DFT results

We ran r2SCAN on InZnYCa (No. 99) and found that its D(EF) is 0.42 per eV per atom. We ran r2SCAN shifted to the HSE06 gap on YCd3P3 (P63/mmc) and found that its calculated E_onset − Eg is 0.53 eV, its direct absorption edge (α = 10 μm⁻¹) is 2.42 eV, its direct optical absorption coefficient α at λ = 589 nm is 4.2 per μm and its photovoltaic efficiency limit of a 0.5 μm film from direct optical transitions is 19.3 %.